Calculated properties

V6Mo3Mn2Cr (Cmmm) was studied in vdW-DF-C09 (remark: doubtful: it includes the strain energy of another functional's geometry), where its energy of mixing from V2MoCr and V2MoMn in the P4/mmm structure equals -6.124 meV/atom.